Computed values

* o-HfO2 [No. 29], complex formed by a substitutional carbon impurity at the oxygen site and a substitutional lanthanum impurity at the hafnium site, ground-state configuration in each charge state: HSE06 (remark: not checked against measurements) V_rel (q = 0) 17.1 Å³
* amorphous indium gallium zinc oxide with an atomic ratio of In:Ga:Zn = 2:3:1, O atom (bonded to 2 Ga and 1 Zn at 1.85 to 2.01 Å), no defects, quench #5: HSE06 on r2SCAN geometries (remark: such values missed their lab check; a learned potential made the glass) NQCC C_Q for ¹⁷O 6.26 MHz
* reaction SiH2Cl2* → SiH2Cl* + Cl* on Si-terminated IrSi(011) (axes b < a < c) precovered with 8.9 Cl per nm², surface cell area 1.57 nm²: harmonic transition-state theory on r2SCAN+rVV10//rev-vdW-DF2 (remark: the same calculation in rev-vdW-DF2 missed its lab check on clean surfaces' barriers; the layer rearranges into a higher form than its reference, and a lower one may exist) log₁₀ of the forward rate constant kf (s⁻¹) at 200 °C 3.2, log₁₀ of the forward rate constant kf (s⁻¹) at 300 °C 4.6, log₁₀ of the forward rate constant kf (s⁻¹) at 400 °C 5.5, log10 of the reverse rate constant in s⁻¹ at 300 °C, per site at unit coverages 6.6, log10 of the reactive sticking coefficient at 300 °C, neglecting site blocking by the layer -8.5
* V_O defect in the vicinity of the interface between Al2O3 and the As-terminated (001) surface of GaAs, 5.9 Å into the amorphous Al2O3 from interface 1, the upper As-terminated (001) face of GaAs against Al2O3, total charge +1, reaction: H in the O vacancy → the vacancy + H on a nearby anion: HSE06 + transition-state theory with a kT/h prefactor (remark: one path at one site in one model; may include a change elsewhere in the stack; not checked against measurements) log10 of the forward rate constant (s⁻¹) from the ZPE-corrected barrier at 125 °C -19.6, log10 of the forward rate constant (s⁻¹) from the ZPE-corrected barrier at 400 °C -6.1
* amorphous In-Ga-Zn oxide (In:Ga:Zn = 1:3:6), O atom (bonded to 2 Ga and 1 Zn at 1.86 to 2.02 Å), defect-free, quenched sample 7: r2SCAN (remark: such values missed their lab check; a learned potential made the glass) NQCC C_Q for ¹⁷O 5.74 MHz, asymmetry parameter η of the electric field gradient tensor 0.22
* surface-fluorinated α-Al2O3(0001), 10.2 F nm⁻², ligand transfer F* + SiBr4 → Br* + SiFBr3, which hands Br to a top Al atom (originally bonded to 2 O and 2 F), 1.37 nm² surface cell: r2SCAN+rVV10 (remark: the starting site has a lower form) zero-point correction to the activation barrier from the adsorbed state -0.01 eV, zero-point vibrational energy correction to the TS energy, with separated reactants as the zero of energy 0.00 eV, change in zero-point energy on adsorption, before reaction 0.01 eV, zero-point energy correction to the reaction energy, from separated reactants to separated products 0.00 eV
* aqueous cleavage of the Si-As bond of SiH2(OH)-AsH2 (a cluster model of arsenic-doped silicon) by HF with H3O⁺, 3 additional explicit water molecules, 1 M preassociated etchant, associative pathway: r2SCAN-D4/SMD//B3LYP-D4 (remark: this method missed its lab check) complexation free energy at 25 °C (reactant complex minus separated reactants) 22.4 kJ/mol, ΔG(separated reactants → TS1) for Si-F formation with 3 H transfers at 25 °C 52.6 kJ/mol, relative free energy ΔG of the adduct IM1 at 25 °C (separated reactants taken as zero) 22.7 kJ/mol, G_rel of the 2nd TS (H transfer, 25 °C, reference: reactants at infinite separation) 50.7 kJ/mol, Gibbs energy ΔG of the 2nd intermediate (addition complex) relative to the infinitely separated reactants at 25 °C 26.9 kJ/mol, free energy of adduct intermediate IM3 with respect to the isolated reactants at 25 °C 33.1 kJ/mol
* hydroxylated monoclinic ZrO2 (001) slab, 7.5 bridging OH per nm², 0.9 OH per nm² replaced by Cl, 1.07 nm² surface cell: HSE06//r2SCAN+rVV10 highest occupied energy level in the top half of the slab with respect to vacuum -7.81 eV, LUMO level of the upper half of the slab relative to vacuum -2.66 eV
* interstitial O near the interfaces of SiO2 on 4H-SiC(0001) and (000-1), 0.6 Å into the amorphous SiO2 from interface 2, the C face, (000-1), of 4H-SiC against SiO2, bonded to 1 C + 2 Si at charge +2, bonded to 2 Si at charge -2: HSE06 (remark: one site in one model; its depth differs with its charge) total spin magnetic moment (q = +2) 0.00 μ_B, nearest-neighbor distance of the O atom, to C, charge state +2 1.319 Å, partial charge of the oxygen atom from intrinsic atomic orbitals, charge state +2 -0.51 e
* quartz (SiO2) [No. 154], complex formed by a substitutional carbon impurity at the oxygen site and a potassium interstitial defect, charge +1, spin 1, about C1 symmetry, nucleus: O with 2 Si at 1.61 to 1.62 Å, 2.77 Å from the atom with the most spin: HSE06 spin-up minus spin-down p occupation in the atom's PAW sphere 0.026 electrons
* InP (F-43m) with a substitutional aluminum concentration of 1.2×10²¹ cm⁻³ (6.25% of the indium sublattice), periodically repeated neutral impurity, at the pure host's r2SCAN+rVV10 lattice constants, SOC not included: LAK on r2SCAN geometries (remark: not checked against measurements) scattering potential of the dopant for conduction electrons (product of cell volume and r.m.s. matrix element, wave vector change 1.07 Å⁻¹, 0.81 eV from the band edge) 8 eV Å³
* hydroxylated anatase TiO2 (001) facet with 4.7 singly coordinated OH groups per nm², Mo atom (bonded to O and 4 Cl, and to O of the surface) of intact adsorbed MoOCl4, coverage = 0.78/nm2: PBEsol ΔSCF on r2SCAN+rVV10 geometries (remark: its lab check passed, but had no case like this; the real surface's full reconstruction is left out; its calibration, in a metal, may not carry over; less sure, as electrons probably drifted into a level that the hole pulls down; functionals disagree widely; less sure for a transition metal in a compound) Mo 3d5/2 binding energy (referenced to the vacuum level of the adsorbate-free surface, calibrated to one measured line) 238.16 eV
* BeTe [No. 216], (111)[1-10] shear loading, all other σij = 0: r2SCAN strain energy at 21% shear strain 102.8 meV/atom, strain energy at 24.5% shear strain 135.8 meV/atom, strain energy at 28% shear strain 171.6 meV/atom, strain energy at 31.5% shear strain 209.6 meV/atom, strain energy at 35% shear strain 248.9 meV/atom, strain energy at 37.2% shear strain 273.2 meV/atom
* bare cubic TaN(100), distorted, N atom (bonded to 2 C and Si, and to Ta of the surface; one of 2 alike) of intact adsorbed SiH2(NEt2)2, coverage 0.65 per nm²: r2SCAN ΔSCF on r2SCAN+rVV10 geometries (remark: not checked against measurements; the thin slab distorts; the surface is metastable, as it has a lower form; the slab is probably too thin, so it may be 0.4 eV off) initial-state part of the N 1s shift (relative to N bonded to 2 C and Si in gaseous SiH2(NEt2)2, after adding the adsorbate-free surface's work function) 1.96 eV
* amorphous In-Ga oxide (In:Ga = 2:1), O atom (bonded to 3 In and 1 Ga; 3.64 Å from the defect) at interstitial H (charge -1; as a hydroxyl; nearest metals In at 2.8 Å, In at 2.9 Å, Ga at 2.9 Å, In at 3.0 Å and In at 3.1 Å): r2SCAN (remark: not checked against measurements; a learned potential made the glass; metals trap two of the electrons, and in HSE06 such forms are almost never as stable as charge +1; includes a lasting rearrangement of the glass; without the cell's charged background, about 0.2 eV higher per unit of positive charge; with the core hole its sign may differ) initial-state chemical shift of the O 1s binding energy from its mean in the defect-free film -0.16 eV, ΔEB(O 1s, initial state) with respect to the same site in the defect-free cell -0.11 eV
* wurtzite AlN [No. 186], substitutional lithium impurity at the aluminum site, charge 0, spin 1, about Cs symmetry, nucleus: Al with 4 N at 1.87 to 1.89 Å, 1.89 Å from the atom with the most spin: PBEsol on HSE06 geometries e²qQ/h of ²⁷Al 3.56 MHz, spin density integrated over the atom's Voronoi cell 0.001 electrons
* gas-phase dissociative electron attachment e⁻ + ZrCl3(hmds) → ZrCl2(hmds) + Cl⁻, hmds: bis(trimethylsilyl)amido: PBE0-D3(BJ)//ωB97X-D3(BJ) (remark: not checked against measurements) thermodynamic threshold (T = 0 K) 1.42 eV
* ordered Hf0.5Zr0.5O2 [No. 7], complex formed by a substitutional fluorine impurity at the oxygen site and a substitutional yttrium impurity at the hafnium site, polar orthorhombic phase, Hf and Zr in alternate (001) planes, charge -1, spin 1/2, on the O site with 1 Hf and 2 Zr at a mean 2.11 Å, about C1 symmetry, nucleus: Zr with 7 O at 2.07 to 2.21 Å, 3.31 Å from the atom with the most spin: r2SCAN on HSE06 geometries (remark: this charge is never the stable one) spin density integrated over the atom's Voronoi cell 0.110 electrons
* rock-salt MgO, substitutional copper impurity at the magnesium site, neutral charge state, 1 unpaired electron, defect concentration 1 × 10²⁰ cm⁻³: HSE06 (partly with r2SCAN force constants) + T-matrix and Boltzmann transport (remark: the same calculation in r2SCAN missed its lab check; leaves out scattering by the defect's spin or reorientation; from a small supercell, whose images affect the defect strongly) average phonon-defect scattering rate at 2 THz due to force-constant changes only 41 ns⁻¹, average phonon-defect scattering rate at 3 THz due to force-constant changes only 290 ns⁻¹, average phonon-defect scattering rate at 4 THz due to force-constant changes only 150 ns⁻¹, average phonon-defect scattering rate at 6 THz due to force-constant changes only 55 ns⁻¹, average phonon-defect scattering rate at 8 THz due to force-constant changes only 31 ns⁻¹, average phonon-defect scattering rate at 12 THz due to force-constant changes only 49 ns⁻¹
* interstitial hydrogen near the interface between GeO2 and Ge(110), within amorphous GeO2, 0.9 Å off interface 2, attached to 1 O in charge state q = +1, to 1 O in charge state q = -1: r2SCAN (remark: one site in one model; one charge is only metastable; includes a wider rearrangement of the stack; the H stays a proton, with its electrons on the stack's own atoms; the same calculation in HSE06 missed its lab check) +1/-1 trap level above the germanium valence band edge 0.36 eV
* the reaction HCOOH* → COOH* + H* on Ru(10-15) precovered with 1.2 dmpd per nm², 1.69 nm² cell, dmpd: 2,4-dimethylpentadienyl: rev-vdW-DF2 (remark: this method missed its lab check on clean surfaces' barriers) activation energy (Ea) relative to the adsorbed reactant state 0.38 eV, reverse Ea relative to isolated adsorbed products 0.93 eV
* Ru2Al3 [I4/mmm], free-standing 0.65 nm thick (110) film, 3 atomic layers: PBEsol + non-self-consistent spin-orbit coupling on rescaled r2SCAN geometries density of states at the Fermi level 0.578 states/(eV atom)
* diamond cubic Si [No. 227], complex formed by substitutional zinc and a sodium interstitial defect, charge 0, spin 1/2, about Cs symmetry, nucleus: Si with 4 Si at 2.35 to 2.36 Å, 3.75 Å from the atom with the most spin, mean of 2 alike: HSE06 (remark: probably depends on the cell's size) spin density integrated over the atom's Voronoi cell 0.035 electrons, net s-electron spin within the atom's projector augmented-wave sphere 0.002 electrons, spin-up minus spin-down p occupation in the atom's PAW sphere 0.015 electrons, Nd↑ − Nd↓ in the atom's PAW sphere 0.001 electrons
* ZrB2 [No. 191], substitutional hafnium impurity at the zirconium site, element-rich limits at μi = μi(pure element) or where a vacancy formation energy reaches zero, other compounds neglected: RPBE on r2SCAN geometries (remark: not checked against measurements; may not be converged with the cell's size) heat of solution of bulk hafnium at the Zr-rich limit 0.05 eV, heat of solution of bulk hafnium at the B-rich limit -2.94 eV